Co3Pd intermetallic (space group C2/m, no. 12) was studied in BLYP, where its net magnetic moment μ equals 1.39 μB per atom. Within PBE+U, the indium manganese zirconium fluoride InMnZrF7 (space group Cmcm, no. 63) is found to have a net magnetic moment μ of 0.50 μB per atom. Mo3VS7Se (space group P3m1) (-0.5% biaxial strain in the (0001) plane) was studied in rev-vdW-DF2, where its net magnetic moment μ equals 0.06 μB per atom. ordered Zr0.5Ti0.5Cu (space group Cm, no. 8) (+1% uniaxial strain parallel to [001]) was studied in DFT (LDA), where its net magnetic moment μ equals 0.00 μB per atom. CoS2 (space group Pa-3) was studied in hybrid DFT (HSE06), where its net magnetic moment μ equals 0.33 μB per atom. Experimentally, it has a saturation moment per atom of 0.283 μB (pyrite). chromium tantalate (space group Cmmm, no. 65) (biaxial ε∥ = -1%, (001) plane) was studied in DFT-PBE, where its net magnetic moment μ equals 0.50 μB per atom. LaMn2Ag3 intermetallic (space group P6/mmm, no. 191) was studied in DFT (r2SCAN), where its net magnetic moment μ equals 1.30 μB per atom. the potassium cobalt iodide K2CoI4 (space group P21/m, no. 11) (biaxial ε∥ = -0.8%, (001) plane) was studied in DFT-PBEsol, where its net magnetic moment μ equals 0.43 μB per atom.